DFT results

- Mg2CoTa2O8 (space group C2/c): r2SCAN+U modulus of rigidity 44 GPa, Young's modulus 118 GPa
- BiSb24As7S48 (space group Cm): r2SCAN+D4 modulus of rigidity 15 GPa, Young's modulus 37 GPa